ωB97M-V/SMD//B3LYP-D4 predicts that the aqueous Si(OH)2F-OSi(OH)3 + OH⁻ reaction (Si–O cleavage, SiO2 cluster model) (explicit solvation by 6 further H2O, 1 mol dm⁻³ etchant, by an associative mechanism) (remark: this method missed its lab check) has an electronic energy of the reactant complex relative to the isolated reactants of -125.2 kJ/mol, an electronic energy of the first transition structure (Si–O formation accompanied by H transfer) measured from the reactants at infinite separation of -93.2 kJ/mol, an electronic energy of INT (adduct) relative to infinitely separated reactants of -140.3 kJ/mol, an electronic energy of the second saddle point (Si-O breaking) relative to the separated-reactant asymptote of -87.0 kJ/mol and an electronic energy of the exit-channel complex relative to the separated-reactant asymptote of -114.1 kJ/mol.

ωB97M-V/SMD//B3LYP-D4 gives the aqueous cleavage of the Si-O bond of Si(OH)2-O in the ring Si(OH)2O(SiH2O) (a cluster model of strained SiO2) by HF with H3O⁺ (with 3 extra water molecules treated explicitly, 1 mol L⁻¹ preassembled etchant, via an associative pathway) (remark: this method missed its lab check) an electronic energy of the reactant complex relative to the isolated reactants of -39.3 kJ/mol, an electronic energy of the first saddle point (Si–F bond making with 2 H transfers) relative to the separated-reactant asymptote of -29.2 kJ/mol, an electronic energy of INT (adduct) relative to infinitely separated reactants of -88.1 kJ/mol, a ΔE(TS2, Si–O cleavage + H transfer) vs. separated reactants of -86.3 kJ/mol and an electronic energy of the exit-channel complex relative to the separated-reactant asymptote of -167.8 kJ/mol.

ωB97M-V/SMD//B3LYP-D4 predicts that the aqueous cleavage of the Ge-H bond of GeH(GeH3)2-H (a cluster model of germanium) by water (helped by H3PO4) (3 more waters included explicitly, 1 mol dm⁻³ etchant, proceeds directly with no adduct) (remark: this method missed its lab check; a structure keeps a stray imaginary mode) has an electronic energy of the reactant complex relative to the isolated reactants of -31.6 kJ/mol.

ωB97M-V/SMD//B3LYP-D4 predicts that the aqueous Si(OH)3-OPO(OH)2 + HF2⁻ reaction (Si–O cleavage, cluster model of phosphosilicate glass) (explicit solvation by 3 further H2O, 1 mol dm⁻³ etchant, by an associative mechanism) (remark: this method missed its lab check) has an electronic energy of the reactant complex relative to the isolated reactants of -90.0 kJ/mol, an electronic energy of the first saddle point (Si–F bond making with 2 H transfers) relative to the separated-reactant asymptote of -67.8 kJ/mol, an electronic energy of INT (adduct) relative to infinitely separated reactants of -112.7 kJ/mol, an electronic energy of the second saddle point (Si-O breaking) relative to the separated-reactant asymptote of -89.9 kJ/mol and an electronic energy of the exit-channel complex relative to the separated-reactant asymptote of -116.6 kJ/mol.

ωB97M-V/SMD//B3LYP-D4 gives the aqueous-phase oxidation by the HO2⁻ anion of the Si-Si bond in SiHF-Si on a silicon (100) surface modeled by an edge of a ten-atom silicon cage with H termination (explicit solvation by 3 extra waters, 1 molar etchant, oxidation in more than one elementary step) (remark: this method missed its lab check) an electronic energy of the reactant complex relative to the isolated reactants of -24.3 kJ/mol, an electronic energy of INT (adduct) relative to infinitely separated reactants of -101.9 kJ/mol, an electronic energy of the second transition state relative to the separated reactants (Si-O forms, Si-Si breaks, O-O breaks and H transfer) of -72.3 kJ/mol and an electronic energy of the exit-channel complex relative to the separated-reactant asymptote of -605.7 kJ/mol.

ωB97M-V/SMD//B3LYP-D4 gives Si–H bond scission by HF2⁻(aq) in the Si(OSiH3)3–H cluster representing the native oxide of Si (explicit solvation by 3 further H2O, 1 mol dm⁻³ etchant, by an associative mechanism) (remark: this method missed its lab check) an electronic energy of the reactant complex relative to the isolated reactants of -23.0 kJ/mol, an electronic energy of the first transition state relative to the separated reactants (Si-F forms and Si-O forms) of 5.1 kJ/mol, a ΔE_elec of the first intermediate (adduct) vs. separated reactants of -18.8 kJ/mol, an electronic energy of the second saddle point (Si-O breaking) relative to the separated-reactant asymptote of -11.2 kJ/mol, a ΔE_elec of INT2 (adduct) vs. separated reactants of -41.2 kJ/mol and an electronic energy of the third transition state relative to the separated reactants (Si-H breaks and H transfer) of 13.2 kJ/mol.

ωB97M-V/SMD//B3LYP-D4 gives the cleavage of the Si–O bond by HF in water for the Si(OH)3-OSi(OSiH3)3 cluster model of SiO2 (explicit solvation by 3 further H2O, 1 mol dm⁻³ etchant, by an associative mechanism) (remark: this method missed its lab check) an electronic energy of the reactant complex relative to the isolated reactants of -36.2 kJ/mol, an electronic energy of the first saddle point (Si–F bond making with 3 H transfers) relative to the separated-reactant asymptote of -6.1 kJ/mol, a ΔE_elec of the first intermediate (adduct) vs. separated reactants of -61.2 kJ/mol, a relative electronic energy of TS2 (H transfer, separated reactants as zero) of -49.5 kJ/mol, a ΔE_elec of INT2 (adduct) vs. separated reactants of -49.0 kJ/mol and an E_elec of the Si–O cleavage/H-transfer transition state TS3 relative to the sum of the isolated reactant energies of -29.7 kJ/mol.

ωB97M-V/SMD//B3LYP-D4 predicts that the aqueous cleavage of the In-O bond of In(OH)2(H2O)-OGa(OH)2(H2O) (a cluster model of an oxide of In, Ga, Zn or Sn, such as IGZO or ITO) by oxalic acid (3 further explicit waters, etchant at 1 mol/L, a path on which the metal first binds the new group) (remark: this method missed its lab check; includes the metal's uptake of water; the metal may hold too few waters; forms with a further bridge, which can be much lower, were left out) has an electronic energy of the reactant complex relative to the isolated reactants of -81.9 kJ/mol, a TS1 electronic energy relative to the free reactants (In-O bond forms) of -67.3 kJ/mol, an electronic energy of the first intermediate (bond intact, new non-water ligand on the metal) relative to the separated reactants of -125.0 kJ/mol, an electronic energy of the second intermediate (bond intact, new non-water ligand on the metal) relative to separated reactants of -174.3 kJ/mol, a relative electronic energy of TS3 (In-O scission, separated reactants set to zero) of -110.2 kJ/mol and an electronic energy of the exit-channel complex relative to the separated-reactant asymptote of -129.4 kJ/mol.

ωB97M-V/SMD//B3LYP-D4 predicts that Zr-O bond breaking by HF(aq) plus H3O⁺(aq) in ZrO2 modeled as a ZrF3-OZr(OH)3 cluster (3 more waters included explicitly, 1 mol dm⁻³ etchant with its components already associated, metal first takes up the new ligand) (remark: this method missed its lab check; includes the metal's uptake of water; the metal may hold too few waters; forms with a further bridge, which can be much lower, were left out) has an electronic energy of the reactant complex relative to the isolated reactants of -225.4 kJ/mol, a TS1 electronic energy relative to the free reactants (Zr-F bond forms) of -194.9 kJ/mol, an electronic energy of the first intermediate (bond intact, new non-water ligand on the metal) relative to the separated reactants of -262.1 kJ/mol, an Eel(TS2, 2 H transfers) − Eel(separated reactants) of -208.4 kJ/mol, an electronic energy of the second intermediate (bond intact, new non-water ligand on the metal) relative to separated reactants of -225.5 kJ/mol and a relative electronic energy of TS3 (Zr-O scission, separated reactants set to zero) of -199.5 kJ/mol.

ωB97M-V/SMD//B3LYP-D4 gives the bond-cleaving attack of Cl⁻ in water on the Ti–N bond of Ti(OH)3-NHTi(OH)3 (a model cluster for an oxidized Ti nitride surface) (extra explicit waters: 3, etchant: 1 M, path: new group binds to the metal first) (remark: this method missed its lab check; includes the metal's uptake of water; the metal may hold too few waters; forms with a further bridge, which can be much lower, were left out) an electronic energy of the reactant complex relative to the isolated reactants of -91.1 kJ/mol, a TS1 electronic energy relative to the free reactants (Ti-Cl bond forms) of -11.3 kJ/mol, an electronic energy of the first intermediate (bond intact, new non-water ligand on the metal) relative to the separated reactants of -24.9 kJ/mol, an Eel(TS2, 2 H transfers) − Eel(separated reactants) of 60.8 kJ/mol, an electronic energy of the second intermediate (bond intact, new non-water ligand on the metal) relative to separated reactants of -83.4 kJ/mol and a relative electronic energy of TS3 (Ti-N scission, separated reactants set to zero) of -63.3 kJ/mol.

ωB97M-V/SMD//B3LYP-D4 predicts that the aqueous cleavage of the B-O bond of B(OH)2-OSi(OH)3 (a cluster model of borosilicate glass) by OH⁻ with N(CH3)4⁺ (with 3 extra water molecules treated explicitly, 1 mol L⁻¹ preassembled etchant, via an associative pathway) (remark: this method missed its lab check) has an electronic energy of the reactant complex relative to the isolated reactants of -100.1 kJ/mol, an electronic energy of the first transition structure (B–O formation accompanied by H transfer) measured from the reactants at infinite separation of -77.3 kJ/mol, an electronic energy of INT (adduct) relative to infinitely separated reactants of -115.3 kJ/mol, an electronic energy of the second saddle point (B-O breaking) relative to the separated-reactant asymptote of -74.4 kJ/mol and an electronic energy of the exit-channel complex relative to the separated-reactant asymptote of -101.9 kJ/mol.

ωB97M-V/SMD//B3LYP-D4 gives the wet-etch step in which water, with the help of H3PO4(aq), cleaves the B-O bond of B(OH)2-OSi(OH)3 (model cluster for borosilicate glass) (explicit solvation by 3 further H2O, 1 mol dm⁻³ etchant, by an associative mechanism) (remark: this method missed its lab check) an electronic energy of the reactant complex relative to the isolated reactants of -46.3 kJ/mol, a TS1 electronic energy relative to the free reactants (B-O bond forms) of -34.0 kJ/mol, a ΔE_elec of the first intermediate (adduct) vs. separated reactants of -43.5 kJ/mol, an Eel(TS2, 2 H transfers) − Eel(separated reactants) of -10.1 kJ/mol, a ΔE_elec of INT2 (adduct) vs. separated reactants of -13.3 kJ/mol and a relative electronic energy of TS3 (B-O scission, separated reactants set to zero) of -11.2 kJ/mol.

ωB97M-V/SMD//B3LYP-D4 gives aqueous acid attack by H3O⁺ on cluster-modeled SiO2 (Si(OH)3-OSiH3) with hydrolytic Si-O bond rupture (explicit solvation by 3 further H2O, 1 mol dm⁻³ etchant, by an associative mechanism) (remark: this method missed its lab check; probably too high, as the hydronium must stay beside the bond) an electronic energy of the reactant complex relative to the isolated reactants of -39.8 kJ/mol, an electronic energy of the first transition structure (Si–O formation accompanied by H transfer) measured from the reactants at infinite separation of 14.5 kJ/mol, an electronic energy of INT (adduct) relative to infinitely separated reactants of 12.9 kJ/mol, a ΔE(TS2, Si–O cleavage + H transfer) vs. separated reactants of 20.7 kJ/mol and an electronic energy of the exit-channel complex relative to the separated-reactant asymptote of -21.6 kJ/mol.

ωB97M-V/SMD//B3LYP-D4 gives the aqueous cleavage of the Si-O bond of Si(OH)3-OAl(OH)2(H2O) (a cluster model of a silicate of Al) by HF with H3O⁺ (3 further explicit waters, etchant at 1 mol/L, its parts already together, associative path) (remark: this method missed its lab check; includes the metal's uptake of water; the metal may hold too few waters; forms with a further bridge, which can be much lower, were left out) an electronic energy of the reactant complex relative to the isolated reactants of -122.8 kJ/mol, a TS1 electronic energy relative to the free reactants (Si-F bond forms) of -86.2 kJ/mol, a ΔE_elec of the first intermediate (adduct) vs. separated reactants of -95.7 kJ/mol, a relative electronic energy of TS2 (H transfer, separated reactants as zero) of -60.4 kJ/mol, a ΔE_elec of INT2 (adduct) vs. separated reactants of -121.2 kJ/mol and a relative electronic energy of TS3 (Si-O scission, separated reactants set to zero) of -107.0 kJ/mol.

ωB97M-V/SMD//B3LYP-D4 predicts that the aqueous cleavage of the Ti-N bond of Ti(NH2)3-NHTi(NH2)3 (a cluster model of a nitrogen-rich nitride of Ti) by F⁻ (extra explicit waters: 3, etchant: 1 M, path: new group binds to the metal first) (remark: this method missed its lab check; includes the metal's uptake of water; the metal may hold too few waters; forms with a further bridge, which can be much lower, were left out) has an electronic energy of the reactant complex relative to the isolated reactants of -391.3 kJ/mol, a TS1 electronic energy relative to the free reactants (Ti-F bond forms) of -376.8 kJ/mol, an electronic energy of the pre-cleavage intermediate bearing a new non-water ligand on the metal, referenced to the free reactants of -417.4 kJ/mol and an electronic energy of the exit-channel complex relative to the separated-reactant asymptote of -403.9 kJ/mol.

ωB97M-V/SMD//B3LYP-D4 predicts that the rupture of the Ge–H bond in GeH(GeH3)2-H (a cluster representing germanium) on reaction with HF2⁻ in aqueous medium (6 more waters included explicitly, 1 mol dm⁻³ etchant, proceeds directly with no adduct) (remark: this method missed its lab check) has an electronic energy of the reactant complex relative to the isolated reactants of -18.1 kJ/mol, an electronic energy of the transition state relative to the separated reactants (Ge-F forms, Ge-H breaks and H transfer) of 91.8 kJ/mol and an electronic energy of the exit-channel complex relative to the separated-reactant asymptote of -6.6 kJ/mol.